Calculated properties

When strontium titanate (110) [Pm$\bar{3}$m] deposited on bismuth oxyselenide (103) [I4/mmm] is calculated with r2SCAN+rVV10, the work of separation is 1.18 J/m^2, the smallest cross-interface atomic separation is 1.87 Å and the interface dipole potential step ΔV is -0.0509 eV. We ran r2SCAN+rVV10 on Pm-3m PrMg(100) on Fm-3m SrO(100) (remark: this method failed a lab check: work of separation) and found that its work of separation is 0.826 J/m^2. We ran r2SCAN+rVV10 on the tungsten (110)/Ta-ended ε-TaN-type tantalum nitride (0001) interface and found that its work of separation is 6.27 J/m^2, its work of adhesion (capped at twice the metal surface energy) is 6.27 J/m^2, its contact angle θ is 53.0 ° and its interfacial separation is 2.26 Å. When Ta$_2$AlC (0001) [P6$_3$/mmc] deposited on gallium nitride (0001)B [P6$_3$mc], fit 3 is calculated with r2SCAN+rVV10 (remark: this method failed a lab check: work of separation), the work of separation is 4.42 J/m^2. When niobium nitride (100) [Fm$\bar{3}$m] deposited on TiRu (100) [Pm$\bar{3}$m], fit 2 is calculated with r2SCAN+rVV10, the work of separation is 2.94 J/m^2, the smallest cross-interface atomic separation is 2.27 Å and the work function of the film minus that of the substrate is -0.612 eV. When cadmium sulfide (11$\bar{2}$0) [P6$_3$mc] deposited on aluminum titanate (011) [Cmcm] is calculated with r2SCAN+rVV10, the work of separation is 0.381 J/m^2, the smallest cross-interface atomic separation is 2.33 Å and the interface dipole potential step ΔV is 0.819 eV. When beryllium oxide (10$\bar{1}$0) [P6$_3$mc] deposited on barium disilicate (100) [Pnma] is calculated with r2SCAN+rVV10, the work of separation is 0.459 J/m^2, the smallest cross-interface atomic separation is 1.66 Å and the interface dipole potential step ΔV is 1.87 eV. We ran r2SCAN+rVV10 on scandium fluoride (110) [Pm$\bar{3}$m] deposited on bismuth ferrite (11$\bar{2}$0) [R3c] and found that its work of separation is 1.83 J/m^2, its smallest cross-interface atomic separation is 1.97 Å and its interface dipole potential step ΔV is 1.02 eV. When copper indium sulfide (101) [I$\bar{4}$2d] deposited on YCuS$_2$ (100) [Pnma] is calculated with r2SCAN+rVV10, the work of separation is 0.895 J/m^2, the smallest cross-interface atomic separation is 2.47 Å and the interface dipole potential step ΔV is 0.399 eV. When the In$_2$Te$_5$ bilayer (space group No. 15) is calculated with r2SCAN+rVV10 (remark: this method failed a lab check: work of separation), the work of separation is 0.285 J/m^2. We ran r2SCAN+rVV10 on P63cm YInO3(10-10) on I-42d CuInTe2(001) and found that its work of separation is 0.782 J/m^2, its smallest cross-interface atomic separation is 2.14 Å and its interface dipole potential step ΔV is -1.85 eV. When lanthanum tristannide (111) [Pm$\bar{3}$m] deposited on boron nitride (0001) [P6$_3$/mmc] is calculated with r2SCAN+rVV10 (remark: this method failed a lab check: work of separation), the work of separation is 0.357 J/m^2. We ran r2SCAN+rVV10 on P42/mnm SnO2(101) on R-3m Sr3V2O8(0001) and found that its work of separation is 1.25 J/m^2, its smallest cross-interface atomic separation is 2.09 Å and its interface dipole potential step ΔV is 4.33 eV. When calcium titanate (010) [Pnma] deposited on barium telluride (100) [Fm$\bar{3}$m] is calculated with r2SCAN+rVV10, the work of separation is 0.652 J/m^2, the smallest cross-interface atomic separation is 2.65 Å and the interface dipole potential step ΔV is 0.124 eV. We ran r2SCAN+rVV10 on lithium iodide (110) [Fm$\bar{3}$m] deposited on zinc tin arsenide (110) [I$\bar{4}$2d], fit 2 and found that its work of separation is 0.598 J/m^2, its smallest cross-interface atomic separation is 2.82 Å and its interface dipole potential step ΔV is -0.414 eV. We ran r2SCAN+rVV10 on potassium oxide (111) [Fm$\bar{3}$m] deposited on RbO (011) [Immm], fit 2 and found that its work of separation is 0.297 J/m^2, its smallest cross-interface atomic separation is 2.74 Å and its interface dipole potential step ΔV is 0.0313 eV. We ran r2SCAN+rVV10 on molybdenum disilicide (110) [I4/mmm] deposited on Ti$_2$GaC (0001) [P6$_3$/mmc] and found that its work of separation is 4.89 J/m^2, its smallest cross-interface atomic separation is 2.49 Å and its work function of the film minus that of the substrate is -0.639 eV. We ran r2SCAN+rVV10 on zinc metavanadate (10$\bar{1}$) [C2/m] deposited on rubidium tetrachlorozincate (001) [Pnma] and found that its work of separation is 0.482 J/m^2, its smallest cross-interface atomic separation is 2.42 Å and its interface dipole potential step ΔV is 1.72 eV. When P63/mcm Hf5Ge3(0001) on P63/m Si3N4(0001) is calculated with r2SCAN+rVV10 (remark: this method failed a lab check: work of separation), the work of separation is 4.01 J/m^2. When magnesium (0001) [P6$_3$/mmc] deposited on platinum diselenide (0001) [P$\bar{3}$m1] is calculated with r2SCAN+rVV10, the work of separation is 0.775 J/m^2, the smallest cross-interface atomic separation is 2.65 Å and the work function of the film minus that of the substrate is -1.10 eV. We ran r2SCAN+rVV10 on aluminum nitride (11$\bar{2}$0) [P6$_3$mc] deposited on tantalum(V) nitride (110) [Cmcm] and found that its work of separation is 1.94 J/m^2, its smallest cross-interface atomic separation is 1.86 Å and its interface dipole potential step ΔV is 0.180 eV. We ran r2SCAN+rVV10 on strontium telluride (100) [Fm$\bar{3}$m] deposited on barium selenide (100) [Fm$\bar{3}$m], fit 2 and found that its work of separation is 0.320 J/m^2, its smallest cross-interface atomic separation is 3.37 Å and its interface dipole potential step ΔV is 0.296 eV. When actinium (111) [Fm$\bar{3}$m] deposited on silicon (111) [Fd$\bar{3}$m] is calculated with r2SCAN+rVV10 (remark: this method failed a lab check: work of separation), the work of separation is 3.08 J/m^2. When rubidium bromide (100) [Fm$\bar{3}$m] deposited on rubidium hexachloroplatinate (100) [Fm$\bar{3}$m] is calculated with r2SCAN+rVV10, the work of separation is 0.173 J/m^2, the smallest cross-interface atomic separation is 3.49 Å and the interface dipole potential step ΔV is 0.0620 eV.